{"compound": "Ta₄SiCN₂", "space_group": "Pmm2", "method": "rMS-RPBEl", "remark": "doubtful: the average over energy may be far from the value at the Fermi level itself, and can even change the other way", "electronic DOS in a window of about ±0.2 eV centered on the Fermi energy [states/eV per atom]": 0.314}